HfZrTaSe₆ in P3m1, #156, Cl substituting for Se (site 2 of 6), 1 in 24 by HSE06+D3(BJ) => density of states within about 0.4 eV of the Fermi level 0.291 states/eV per atom
Fe2CoNi5 in Pbam by DFT (PBEsol) => density of states within about 0.4 eV of the Fermi level 0.807 states/eV per atom, spin polarisation near the Fermi level -51.43 %, largest spin moment on one atom 2.797 μB
Co₃Cu₂Al₈ in Cmmm, #65 by r2SCAN-L => density of states within about 0.4 eV of the Fermi level 0.380 states/eV per atom
Au5SiSb in P4/mmm, neutral Sb interstitial, 28-atom cell by DFT (PBEsol) => density of states within about 0.4 eV of the Fermi level 0.299 states/eV per atom